## MoCr5Rh6 [P2/m]
DFT (r2SCAN) results
DOS(EF): 0.84 per eV per atom

## CuAg₉ [No. 65]
DFT (r2SCAN) results
DOS(EF): 0.28 per eV per atom

## NaCl₃ [No. 223]
DFT (r2SCAN) results
DOS(EF): 0.36 per eV per atom

## TiNb₁₄In [No. 123]
DFT (r2SCAN) results
DOS(EF): 1.12 per eV per atom